Computed values

Calculations on YNi2Zn4 in I4/mmm with SevenNet-l3i5 (machine-learned potential) yield a lowest Γ-point phonon frequency excluding acoustic modes (imaginary reported as negative) of 75.51 cm-1.

With r2SCAN+rVV10, we obtain for orthorhombic V-Co-Ga compound VCo3Ga2 in Cmmm a density of electronic states g(E) within roughly 0.4 eV on either side of the Fermi level of 0.507 states/eV per atom, a spin polarization near the Fermi level of 58.16 % and a largest local magnetic moment (spin contribution) of 0.995 μB.

Calculations on orthorhombic yttrium scandium boride (YScB4) in Pmmm (1 + 1 superlattice) with vdW-DF2 yield a vL (polycrystal) of 9.077 km s⁻¹, a polycrystalline transverse sound velocity of 5.773 km s⁻¹ and an elastic Debye temperature θD of 838.2 K.

With PBEsol, we obtain for orthorhombic manganese indium silicide (MnInSi) in Pmmm a density of electronic states g(E) within roughly 0.4 eV on either side of the Fermi level of 0.733 states/eV per atom, a highest phonon frequency at q = 0 for the cell used in the calculation of 309.8 cm-1 and a largest local magnetic moment (spin contribution) of 1.380 μB.